[r2SCAN meta-GGA] cubic AlInCs2F6 [Fm-3m]: magnetization M = 0.0 Bohr magnetons per atom
[rev-vdW-DF2] tetragonal Pd2SiSe4 [I422]: magnetization M = 0.0 Bohr magnetons per atom
[r2SCAN+rVV10] orthorhombic NaSbN2 [Pna2_1]: magnetization M = 0.0 Bohr magnetons per atom
[r2SCAN+U] monoclinic Co8AgCa11Ge12O48 [C2] (remark: the magnetic order is undecided): magnetization M = 0.0 Bohr magnetons per atom
[HSE06 hybrid DFT] orthorhombic BaN6 [Fddd]: magnetization M = 0.0 Bohr magnetons per atom
[r2SCAN meta-GGA] monoclinic Ti2YCeBa2N6 [Cc] (remark: the magnetic order is undecided): magnetization M = 0.1 Bohr magnetons per atom
[r2SCAN+rVV10] orthorhombic Ga12SbAs2P9 [I222]: magnetization M = 0.0 Bohr magnetons per atom
[r2SCAN meta-GGA] cubic TcSi [Pm-3m]: magnetization M = 0.0 Bohr magnetons per atom
[HSE06 hybrid DFT] monoclinic CaK4Si2Se2S4 [C2]: magnetization M = 0.0 Bohr magnetons per atom
[DFT (PBEsol)] orthorhombic Sn4Y5 [Pnma]: magnetization M = 0.0 Bohr magnetons per atom
[r2SCAN meta-GGA] Ti4CuO2 [Cmcm]: magnetization M = 0.0 Bohr magnetons per atom
[r2SCAN+rVV10] cubic IrTe3 [Im-3]: magnetization M = 0.0 Bohr magnetons per atom